Calculated properties

LAK on r2SCAN geometries run on amorphous InGaZnO4, In atom (bonded to 6 O; to 5 O without the defect; 2.78 Å from the defect) at interstitial H (charge -1; as a hydroxyl; nearest metals Zn at 2.2 Å, Zn at 2.4 Å, In at 2.8 Å, Ga at 2.9 Å and Zn at 3.1 Å) (remark: such values missed their lab check, which had only other elements; a learned potential made the glass; metals trap two of the electrons, and in HSE06 such forms are almost never as stable as charge +1; includes a lasting rearrangement of the glass) finished: ¹¹⁵In NMR quadrupolar coupling parameter C_Q = 108 MHz